First-principles data

Calculations on the trigonal In2NP (11-20) surface (space group No. 156) (film thickness 7.8 Å) with DFT (PBE) yield a ⟨dNN⟩ of 2.230 angstrom, an extent of the slab's atomic coordinates along the surface normal of 6.954 angstrom and a shortest interatomic distance d_min of 2.084 angstrom. With DFT (PBE), we obtain for the N_O defect in anatase titanium dioxide (doped with 25% nitrogen and biaxially strained by +2.4% in the (001) plane) (remark: doubtful) a largest atomic spin magnetic moment of 0.566 μB. Calculations on a neutral Na vacancy (site 3 of 3) in Na5LiF6 (space group P-3m1) (36-atom cell) with DFT (PBE) yield an average outward displacement of the defect's nearest neighbors of 0.149 angstrom and a maximum host-atom displacement Δr_max of 0.217 angstrom. With DFT-LDA, we obtain for the B20 RuGe (001) surface (space group No. 198) (film thickness 4.9 Å) (remark: doubtful: it includes the strain energy of another functional's geometry) a surface energy per unit area of 1.70 J/m2. With DFT (PBE), we obtain for the Ni_Zn defect (site 1 of 2) in trigonal Zn2MgO3 (space group No. 156) (dopant: Ni, 25%) a total magnetic moment per cell of 2 μB and a largest atomic spin magnetic moment of 1.472 μB. With MACE-MPA-0 (machine-learned potential), we obtain for Fe3Pt6Ni2Ag (space group C2/m) a ΔEf of -0.13 eV atom⁻¹. With r2SCAN meta-GGA, we obtain for the S-phase Al2CuMg (010) surface (film thickness 9.2 Å) (remark: doubtful) a density of states within about 0.2 eV of the Fermi energy of 0.369 states/eV per atom. Calculations on Al4In2Ga2Te3Se5 (space group Pm) with r²SCAN+D3(BJ) yield an average volume per atom of 28.3 Å3/atom. With HSE06@PBE, we obtain for the orthorhombic Cd2MgS3 (010) surface (space group No. 44) (film thickness 18.4 Å) an electron affinity χ of 4.12 eV. Calculations on the Vac_Ga^{0} defect (5-fold site) in orthorhombic Al2Ga2Sr (space group No. 44) (simulation box of 25 atoms) with DFT (PBEsol) yield a density of states within about 0.4 eV of the Fermi energy of 0.328 states/eV per atom. With DFT (PBEsol), we obtain for triclinic SnZrSi2O8 (space group No. 1) (remark: doubtful: it includes the strain energy of another functional's geometry) a mixing enthalpy with respect to P21 SnSiO4 and P21 ZrSiO4 of 37.13 meV atom⁻¹. Calculations on a free-standing 2D crystal of monoclinic SnSSe (space group No. 12) (1-layer) with rev-vdW-DF2 yield a valence band maximum below the vacuum level of 6.30 eV. With DFT (PBE), we obtain for the orthorhombic La2OS2 (010) surface (space group No. 62) (film thickness 6.1 Å) a ⟨dNN⟩ of 2.509 angstrom, an extent of the slab's atomic coordinates along the surface normal of 6.098 angstrom and a shortest interatomic distance d_min of 2.130 angstrom. Calculations on the orthorhombic Ga3In2N2As3 (100) surface (space group No. 44) (film thickness 3.9 Å) with DFT (PBE) yield a surface energy per unit area of 0.38 J/m2. Calculations on rhombohedral ordered K0.5Li0.5NbO3 (space group No. 146) with DFT-LDA yield a calculated bandgap energy of 2.68 eV. With DFT (PBE), we obtain for the Vac_O^{0} defect (next to 5 Mg and 1 Zn) in tetragonal ZnMg2O3 (space group No. 139) (biaxially strained by +0.75% in the (001) plane, supercell of 30 atoms, pure-element chemical potentials) (remark: doubtful: it includes the strain energy of another functional's geometry) an energy of formation of 5.78 eV. With WC, we obtain for the Ru_Nb defect in orthorhombic NbMnO4 (space group No. 65) (1 of 6 replaced) a calculated widest band gap in the vicinity of the Fermi level of 0.334 eV and a calculated energy gap between occupied and unoccupied states of 0.000 eV. Calculations on the orthorhombic VMnO4 (100) surface (space group No. 65) (film thickness 9.4 Å) with RPBE yield a surface energy per unit area of 0.55 J/m2. Calculations on tetragonal In4Sc3Y5N12 (space group No. 119) with DFT (PBEsol) yield an orientationally averaged effective hole mass (harmonic average) of 0.311 m0 and a mixing enthalpy with respect to P4/mmm Sc2InN3 and P4/mmm Y2InN3 of 25.87 meV atom⁻¹. Calculations on a sheet of In4TeSeS2 (space group Cm) (1 layer) with DFT-LDA (remark: doubtful) yield a valence band maximum below the vacuum level of 6.04 eV. With PBE+D3(BJ), we obtain for the Vac_In^{0} defect in rhombohedral AlInO3 (space group No. 160) (simulation box of 35 atoms) a total magnetic moment per cell of 3 μB and a largest atomic spin magnetic moment of 0.343 μB. Calculations on the Se_Cl defect in tetragonal ordered AcOBr0.5Cl0.5 (space group No. 99) (1 of 4 replaced) with r²SCAN+D3(BJ)-ATM (remark: doubtful: it includes the strain energy of another functional's geometry) yield a substitution energy E_sub of 3.24 eV. With r2SCAN meta-GGA, we obtain for P substituting for As (site 1 of 2) in TiP-type ZrAs (space group P63/mmc) (1 in 16) a density of states within about 0.4 eV of the Fermi energy of 0.332 states/eV per atom. Calculations on the tetragonal Pb3Sr2 (100) surface (space group No. 127) (film thickness 16.9 Å) with DFT (PBEsol) yield a density of states within about 0.2 eV of the Fermi energy of 0.589 states/eV per atom. Calculations on the orthorhombic Ru2Si (100) surface (space group No. 62) (film thickness 10.5 Å) with r2SCAN meta-GGA yield a calculated bandgap energy of 0.00 eV. Calculations on the Ga_Ge defect in a sheet of germanium disulfide (GeS2) (dopant: Ga, 12.5%) with DFT (PBEsol) yield an electron work function of 5.71 eV. With DFT (PBEsol), we obtain for the Vac_Ga^{0} defect (site 1 of 2) in triclinic ordered Ga0.5Al0.5As (space group No. 1) (simulation box of 32 atoms) (remark: doubtful) a total magnetic moment per cell of 0.022 μB and a largest atomic spin magnetic moment of 0.002 μB. With PET-MAD-S 1.6 (machine-learned potential), we obtain for the monoclinic CdPdHf4 (100) surface (space group No. 12) (film thickness 11.8 Å) a surface energy per unit area of 2.78 J/m2. Calculations on the (11-20) surface of R8 Si (space group R-3) (16.4 Å film, hydrogen-capped) with r2SCAN meta-GGA yield an electron affinity χ of 4.00 eV. With r2SCAN meta-GGA, we obtain for the rhombohedral ordered Mg0.5Zn0.5O (10-10) surface (space group No. 166) (film thickness 3.5 Å) a valence band maximum below the vacuum level of 5.60 eV. Calculations on the CrSi2-type tantalum digermanide (0001) surface (film thickness 11.2 Å) with DFT (PBE) (remark: doubtful: it includes the strain energy of another functional's geometry) yield a surface energy per unit area of 1.68 J/m2. Calculations on the orthorhombic MoTa2CN2 (010) surface (space group No. 38) (film thickness 18.2 Å) with SevenNet-l3i5 (machine-learned potential) yield a surface energy per unit area of 2.58 J/m2.